Calculated properties

Formula, Space group, System, Theory, Remark, net magnetic moment of the simulation cell (spin only) [Bohr magnetons], Largest local spin magnetic moment μ_spin [Bohr magnetons]
Al2AsInP2, "P63mc, #186", "germanium on the arsenic site, substituted fraction x = 1/8", PBEsol+D3, "doubtful: the moment doesn't fit the electron count, so bands are partly filled on this k-mesh", 0.527, 0.056
F6MgMnRb2, "P4/mmm, #123", "zinc on the magnesium site, substituted fraction x = 1/4", PBEsol, not the ground state, 20, 4.320